Calculations on a Ga atom (neighbours O at 1.78, 1.79 and 1.94 Å; nearest metal Ga at 2.70 Å; 1.83 Å from the defect) with the most spin in its sphere at an O vacancy with one H 2.1 Å away (charge 0; as H on metal; the missing O was bonded to 3 Ga; the metals nearest to the vacant site are Ga at 1.1 Å, Ga at 1.8 Å, Ga at 3.0 Å, Ga at 3.5 Å and Ga at 3.7 Å) in non-crystalline Ga2O3 with HSE06 on r2SCAN geometries (remark: not checked against measurements; a learned potential made the glass; this method's Ga and In couplings were 30 to 70% too small in two measured radicals; the isotropic part lacks core polarization; this form is never the stable one in HSE06) yield a ⁶⁹Ga isotropic HFC constant of 1015 MHz, a ⁶⁹Ga principal hyperfine coupling (smallest in magnitude) of 950 MHz, an intermediate-magnitude ⁶⁹Ga A-tensor principal component of 958 MHz and a largest-magnitude principal value of the ⁶⁹Ga hyperfine tensor of 1138 MHz.
Calculations on a Ga atom (neighbours O at 1.82, 1.86 and 1.88 Å; nearest metal Ga at 2.67 Å; 2.57 Å from the defect) with the most spin in its sphere at an O vacancy holding one H (charge 0; as H on metal; the missing O was bonded to 2 Ga and 1 Zn; nearest metals Ga at 1.8 Å, Zn at 2.0 Å, Ga at 2.2 Å, Ga at 2.6 Å and Ga at 2.8 Å) in amorphous Ga-Zn oxide (Ga:Zn = 5:1) with HSE06 on r2SCAN geometries (remark: not checked against measurements; a learned potential made the glass; it may ionize in a larger cell; this method's Ga and In couplings were 30 to 70% too small in two measured radicals; the isotropic part lacks core polarization; this form is never the stable one in HSE06) yield a ⁶⁹Ga isotropic HFC constant of 1795 MHz, a ⁶⁹Ga principal hyperfine coupling (smallest in magnitude) of 1732 MHz, an intermediate-magnitude ⁶⁹Ga A-tensor principal component of 1734 MHz and a largest-magnitude principal value of the ⁶⁹Ga hyperfine tensor of 1920 MHz.